Computed values

| Compound | System | Method | Remark | log10(equilibrium coverage) of the molecularly adsorbed species at 400 °C, as a fraction of sites and with reactions neglected |
|---|---|---|---|---|
| amorphous SiO2 with 4.1 OH per 100 Å² of surface | MoCl5 adsorbed on a full inhibitor layer of benzotriazole (bound by benzotriazole + OH* → C6H4N3* + H2O; 2.1 per nm²), A = 1.45 nm², P = 10 Pa | transition-state theory on rev-vdW-DF2//r2SCAN+rVV10 | not checked against measurements; one patch of a glass that a learned potential made; the slab has a lower form; with estimated vibrations | -7.8 |